DFT results

r²SCAN+rVV10 run on BaAgAuBi2 (P2_1/m) finished: average Bader charge of Ba = 1.32 e, average Bader charge of Ag = -0.38 e, average Bader charge of Au = -0.63 e, average Bader charge of Bi = -0.15 e
r²SCAN run on ordered Ta1.5Nb0.5S3 (P6_322) finished: average Bader charge of Ta = 1.63 e, average Bader charge of Nb = 1.58 e, average Bader charge of S = -1.08 e
r²SCAN+rVV10 run on TlRhF6 (C2/m) finished: average Bader charge of Tl = 1.93 e, average Bader charge of Rh = 1.74 e, average Bader charge of F = -0.61 e
r²SCAN+rVV10 run on C22H36N4O12 (P-1) finished: average Bader charge of C = 0.57 e, average Bader charge of H = 0.20 e, average Bader charge of O = -1.26 e, average Bader charge of N = -1.14 e
r²SCAN run on Sr2NiCu3 (Fmmm) finished: average Bader charge of Sr = 1.33 e, average Bader charge of Ni = -0.75 e, average Bader charge of Cu = -0.64 e
r²SCAN run on Ti2CrGe6 (C222) finished: average Bader charge of Ti = 1.27 e, average Bader charge of Cr = 0.69 e, average Bader charge of Ge = -0.54 e
r²SCAN run on MnCoIrSn (F-43m) finished: average Bader charge of Mn = 0.79 e, average Bader charge of Co = -0.03 e, average Bader charge of Ir = -1.42 e, average Bader charge of Sn = 0.65 e
r²SCAN run on KVOF4 (P2_1/c) finished: average Bader charge of K = 0.93 e, average Bader charge of V = 2.45 e, average Bader charge of O = -0.71 e, average Bader charge of F = -0.67 e
r²SCAN run on MnIrGe (P-62m) finished: average Bader charge of Mn = 0.92 e, average Bader charge of Ir = -1.16 e, average Bader charge of Ge = 0.24 e
r²SCAN+rVV10 run on BaMn4Sb12 (Im-3) finished: average Bader charge of Ba = 1.24 e, average Bader charge of Mn = 0.56 e, average Bader charge of Sb = -0.29 e
r²SCAN run on Mg3InGa (P2_1/m) finished: average Bader charge of Mg = 1.34 e, average Bader charge of In = -2.15 e, average Bader charge of Ga = -1.87 e
r²SCAN run on ScNiPtGa (P-6m2) finished: average Bader charge of Sc = 1.66 e, average Bader charge of Ni = -0.58 e, average Bader charge of Pt = -1.42 e, average Bader charge of Ga = 0.33 e
r²SCAN run on TiTaMn2Ir2Al2 (P-4m2) finished: average Bader charge of Ti = 1.45 e, average Bader charge of Ta = 1.31 e, average Bader charge of Mn = -0.36 e, average Bader charge of Ir = -2.98 e, average Bader charge of Al = 1.96 e
r²SCAN run on Ba2Yb(BO3)2Cl (P2_1/m) finished: average Bader charge of Ba = 1.63 e, average Bader charge of Yb = 2.23 e, average Bader charge of B = 2.40 e, average Bader charge of O = -1.57 e, average Bader charge of Cl = -0.83 e
r²SCAN+rVV10 run on SnBr4·5H2O (C2/c) finished: average Bader charge of Sn = 2.07 e, average Bader charge of O = -1.26 e, average Bader charge of H = 0.64 e, average Bader charge of Br = -0.54 e
r²SCAN+rVV10 run on PaOBr2 (R3m) finished: average Bader charge of Pa = 2.49 e, average Bader charge of O = -1.27 e, average Bader charge of Br = -0.61 e
r²SCAN run on PdPtZn2 (Fm-3m) finished: average Bader charge of Pd = -0.33 e, average Bader charge of Pt = -0.86 e, average Bader charge of Zn = 0.59 e
r²SCAN run on Pd4AuB (C2/c) finished: average Bader charge of Pd = -0.05 e, average Bader charge of Au = -0.17 e, average Bader charge of B = 0.36 e
r²SCAN run on SrCaInN (Cmcm) finished: average Bader charge of Sr = 1.35 e, average Bader charge of Ca = 1.38 e, average Bader charge of In = -0.72 e, average Bader charge of N = -2.01 e
r²SCAN run on LiSr3PtO6 (R-3c) finished: average Bader charge of Li = 0.91 e, average Bader charge of Sr = 1.59 e, average Bader charge of Pt = 1.68 e, average Bader charge of O = -1.23 e
r²SCAN run on BeZnGe2As4 (I-42m) finished: average Bader charge of Be = 1.57 e, average Bader charge of Zn = 0.55 e, average Bader charge of Ge = 0.52 e, average Bader charge of As = -0.79 e
r²SCAN+rVV10 run on Sr2CaBi2 (P-3m1) finished: average Bader charge of Sr = 1.34 e, average Bader charge of Ca = 1.39 e, average Bader charge of Bi = -2.04 e
r²SCAN run on YCu2Sb2 (Cmcm) finished: average Bader charge of Y = 1.68 e, average Bader charge of Cu = -0.10 e, average Bader charge of Sb = -0.74 e
r²SCAN run on La2CdIn (Fm-3m) finished: average Bader charge of La = 1.19 e, average Bader charge of Cd = -0.94 e, average Bader charge of In = -1.44 e
r²SCAN+U run on BFO (BiFeO3) (C2/m) finished: average Bader charge of Bi = 1.94 e, average Bader charge of Fe = 1.90 e, average Bader charge of O = -1.28 e
r²SCAN run on Ni5Ge (C2/m) finished: average Bader charge of Ni = -0.04 e, average Bader charge of Ge = 0.19 e
r²SCAN+rVV10 run on Tl5GaCl8 (F-43m) finished: average Bader charge of Tl = 0.73 e, average Bader charge of Ga = 1.66 e, average Bader charge of Cl = -0.66 e
r²SCAN run on Sc4AgAl (C2/m) finished: average Bader charge of Ag = -1.78 e, average Bader charge of Al = -1.72 e
r²SCAN run on Ti5WMn6 (Cmmm) finished: average Bader charge of Ti = 1.18 e, average Bader charge of W = -0.38 e, average Bader charge of Mn = -0.92 e
r²SCAN run on Sc2AgAuSn2 (Pm) finished: average Bader charge of Sc = 1.61 e, average Bader charge of Ag = -1.13 e, average Bader charge of Au = -1.63 e, average Bader charge of Sn = -0.23 e
r²SCAN run on Ca6Cu2N (P2_1/c) finished: average Bader charge of Ca = 1.22 e, average Bader charge of Cu = -2.62 e, average Bader charge of N = -2.10 e
r²SCAN run on Cd2PaNpO8 (Cmmm) finished: average Bader charge of Cd = 1.41 e, average Bader charge of Pa = 2.96 e, average Bader charge of Np = 2.93 e, average Bader charge of O = -1.09 e